Simulation summary

Crystal & Symmetry & Case & Functional & Density of states within about 0.4 eV of the Fermi level [states/eV per atom] \\
\hline
La$_2$Cu$_3$Ga & Fmmm & Pd$_\text{Cu}$ (site 2 of 2), 5.56% Pd-doped & r2SCAN & 0.761 \\